intermetallic Zr2FePd9 (P4/mmm), neutral missing palladium atom (site 2 of 4), cell size N_atoms = 24 | PBEsol | density of states within about 0.4 eV of the Fermi level: 0.495 states/eV per atom | spin polarisation near the Fermi level: -38.96 % | net spin moment of the cell: 8.672 μB | largest spin moment on one atom: 3.451 μB
tungsten silicide (W5Si3) (C2/c), bismuth at the tungsten position (15-fold site), site fraction 1/20 | r²SCAN | density of states within about 0.4 eV of the Fermi level: 0.529 states/eV per atom
BaYB12 (Fm-3m), K substituting for Ba, 1 in 4 | r2SCAN+SOC | density of states within about 0.4 eV of the Fermi level: 0.063 states/eV per atom
V2P (Pnma) | LDA | density of states within about 0.4 eV of the Fermi level: 0.843 states/eV per atom
intermetallic Sr5InGa5 (P-6m2), calcium at the strontium position (5-fold site), site fraction 1/15 | HSE06 | density of states within about 0.4 eV of the Fermi level: 0.458 states/eV per atom
As2 Bi1 Se1 Y4 (P2/m), tantalum at the yttrium position (next to 3 As, 2 Bi and 1 Se), site fraction 1/16 | r2SCAN+SOC | density of states within about 0.4 eV of the Fermi level: 0.300 states/eV per atom
parkerite-type Rh3Bi2Se2, phosphorus at the selenium position, with 12.5% phosphorus | optB86b-vdW | density of states within about 0.4 eV of the Fermi level: 0.502 states/eV per atom
intermetallic Fe4PtNi3 (Pmma) | PBEsol | density of states within about 0.4 eV of the Fermi level: 0.898 states/eV per atom | spin polarisation near the Fermi level: -26.28 % | largest spin moment on one atom: 2.646 μB
TaB2 (P-3m1), Ba substituting for Ta, 1 in 18 | r2SCAN+SOC | density of states within about 0.4 eV of the Fermi level: 0.294 states/eV per atom
intermetallic BaAuZnIn (R3m) | PBEsol | density of states within about 0.4 eV of the Fermi level: 0.647 states/eV per atom
A15 V3Ni | HSE06 | density of states within about 0.4 eV of the Fermi level: 0.829 states/eV per atom
YCoAl5 (P4/mmm), Fe substituting for Co, 16.7% Fe | OFR2 | density of states within about 0.4 eV of the Fermi level: 0.321 states/eV per atom